Calculated properties

At the DFT-LDA level, a neutral Ag vacancy in Ca2NiAgC (P4/mmm) (30-atom cell, from the pure elements) (remark: doubtful: it includes the strain energy of another functional's geometry) shows an E_f of 0.54 eV.

At the r2SCAN+rVV10 level, Pt_Ni× (next to 5 Ni, 5 Pd and 1 Pt) in monoclinic Pt-Pd-Ni compound PtPdNi₃ (C2/m) (30-atom cell, from the pure elements) (remark: doubtful: it includes the strain energy of another functional's geometry) shows an E_f of -0.29 eV.

At the r2SCAN meta-GGA level, V_Hf× (8-fold site) in trigonal Hf-Co-Cu-Al compound Hf₂CoCu₃Al₂ (P3m1) (32-atom cell, from the pure elements) shows an E_f of 3.69 eV.

According to MACE-MPA-0 (machine-learned potential), a neutral Al vacancy in NiAl6 (R-3) (63-atom cell, Ni-rich) has an E_f of 0.22 eV.

According to r2SCAN meta-GGA, V_Sn× (next to 6 Sn and 6 Ti) in hexagonal C1 Nb1 Sn1 Ti1 (P6̄m2) (32-atom cell, from the pure elements) (remark: doubtful) has an E_f of 1.69 eV.

According to optB86b-vdW, W_Al× in tetragonal V-W-Al compound V₃W₂Al (P4/mmm) (24-atom cell, from the pure elements) (remark: doubtful: it includes the strain energy of another functional's geometry) has an E_f of 0.58 eV.

According to rVV10, Feᵢ× in orthorhombic iron(IV) chloride (Cmmm) (30-atom cell, Cl-rich) (remark: doubtful) has an E_f of 2.47 eV.

At the BEEF-vdW level, a neutral Au vacancy (site 2 of 3) in Sr2Au4AlSn3 (P-4m2) (30-atom cell, from the pure elements) (remark: doubtful: it includes the strain energy of another functional's geometry) shows an E_f of 0.62 eV.

At the SCAN+rVV10 level, Pb_Br× (site 2 of 3) in rhombohedral lead tin bromide Pb₂SnBr₆ (R3̄m) (36-atom cell, from the pure elements) (remark: doubtful: it includes the strain energy of another functional's geometry) shows an E_f of 3.74 eV.

According to HSE06 hybrid DFT, Acᵢ× in trigonal Ac1 Cu1 O6 Te1 (P312) (27-atom cell, from the pure elements) (remark: doubtful: two programs disagree under PBEsol) has an E_f of -5.94 eV.

According to r2SCAN meta-GGA, Rh_Mo× in orthorhombic Mo-Rh compound MoRh₂ (Cmcm) (36-atom cell, Rh-rich) has an E_f of -0.46 eV.

According to r2SCAN meta-GGA, V_N× in cubic K2 N6 Ni1 O12 Pb1 (Fm3̄) (44-atom cell, from the pure elements) has an E_f of 1.26 eV.

At the DFT (PBEsol) level, V_Ti× (13-fold site) in tetragonal Ti-Ir-Co compound Ti₃IrCo₂ (P4/mmm) (24-atom cell, from the pure elements) (remark: doubtful: a label or description may not fit the structure that was computed) shows an E_f of 2.45 eV.

According to r2SCAN meta-GGA, V_Al× (next to 2 N) in triclinic Al2 As3 Ga6 N5 (P1) (32-atom cell, from the pure elements) has an E_f of 2.62 eV.

According to DFT (PBEsol), Y_Mg× (site 1 of 2) in rhombohedral magnesium yttrium bismuth oxide Mg₂YBiO₆ (R3) (40-atom cell, from the pure elements) has an E_f of -2.02 eV.

According to HSE06+D3(BJ), V_W× in hexagonal tantalum niobium tungsten sulfide TaNbW₂S₈ (P6̄m2) (48-atom cell, from the pure elements) (remark: doubtful: it includes the strain energy of another functional's geometry) has an E_f of 7.25 eV.

At the r2SCAN+D4 level, V_Ga× (site 3 of 4) in monoclinic Al2 Ga4 N5 P1 (Cm) (36-atom cell, from the pure elements) shows an E_f of 4.91 eV.

At the DFT-LDA level, Rh_Zr× in cubic Hf-Zr-Mo-Rh compound HfZrMoRh (F4̄3m) (32-atom cell, from the pure elements) (remark: doubtful: it includes the strain energy of another functional's geometry) shows an E_f of 1.31 eV.

At the PET-MAD-S 1.6 (machine-learned potential) level, Nᵢ× in orthorhombic tantalum niobium tungsten phosphide TaNb₂WP₄ (Pmm2) (32-atom cell, from the pure elements) shows an E_f of 1.68 eV.

At the BEEF-vdW level, a neutral Cu-on-Mg antisite in Mg2Pd3Cu3 (Pmmm) (32-atom cell, from the pure elements) (remark: doubtful: it includes the strain energy of another functional's geometry) shows an E_f of 0.99 eV.

According to r2SCAN meta-GGA, V_Se× (site 4 of 5) in rhombohedral beryllium zinc selenide Be₂Zn₃Se₅ (R3m) (40-atom cell, from the pure elements) has an E_f of 5.32 eV.

According to r2SCAN+D3(BJ)-ATM, V_C× in hexagonal niobium zinc tin carbide Nb₄ZnSnC₂ (P6̄m2) (32-atom cell, from the pure elements) has an E_f of 2.75 eV.

At the PET-OMat-S (machine-learned potential) level, Hᵢ× in tetragonal Ag1 La1 O1 Se1 (P4/nmm) (32-atom cell, from the pure elements) shows an E_f of 1.31 eV.

At the DFT (PBEsol) level, Ni_Co× (next to 5 Co, 2 Fe and 5 Ni) in monoclinic Fe-Co-Ni compound Fe₂Co₅Ni₅ (C2/m) (36-atom cell, from the pure elements) shows an E_f of -0.11 eV.